Computed values

GGA-PBEsol gives cubic Bi1 Ir1 Zr1 [F-43m] a bulk elastic modulus of 148 GPa.
PET-OMat-S (machine-learned potential) gives rhombohedral Al1 Bi1 Te1 Zn1 [R3m] a bulk elastic modulus of 40 GPa.